Simulation summary

formula	symmetry	system	functional	remark	result
ZnAl2SnN4	Pm	-	SOGGA11	-	softest optical mode frequency at q = 0 (negative if unstable) 109.2 cm^-1
BaKBiTe3	P21/m	-	r2SCAN	-	cell volume per atom 39.9 Å³/atom
Sc2ZrTiCo4	P4/mmm	-	MACE-MPA-0 (machine-learned potential)	-	C44 45.57 GPa; Poisson's ratio (Voigt–Reuss–Hill average) 0.334; polycrystalline longitudinal sound velocity 5.634 km/s; polycrystalline transverse sound velocity 2.812 km/s; Debye characteristic temperature from elastic data 381.6 K
Zr3Rh2PdAlIn2	Amm2	biaxial ε∥ = +2%, (001) plane	rev-vdW-DF2	-	mean density of states in a window of roughly ±0.2 eV centred on EF 0.551 states/eV per atom
MnBO3	R-3c	on the lattice of YbBO3	HSE06	-	maximum site-projected spin moment 4.276 Bohr magnetons
Ca2SbH	P4/nmm	-	r2SCAN	-	compression modulus 45 GPa
Y4AuAsSe2	P2/m	-1.6% uniaxial strain along [010]	r2SCAN	-	cell volume per atom 24.6 Å³/atom
TaMoSi	P-62m	-	LDA	doubtful: it includes the strain energy of another functional's geometry	formation enthalpy -0.55 eV/atom
magnesium gallium selenide	P-42m	-	r2SCAN	-	formation enthalpy -0.92 eV/atom
NaCdF3	Pm-3m	-	LDA	-	theoretical band-gap energy 2.35 eV
Ti4NbCo5	P4/mmm	biaxial ε∥ = -2.4%, (100) plane	PBEsol	-	cell volume per atom 12.6 Å³/atom
La2NiS4	Fmmm	-	r2SCAN+rVV10	-	maximum site-projected spin moment 1.078 Bohr magnetons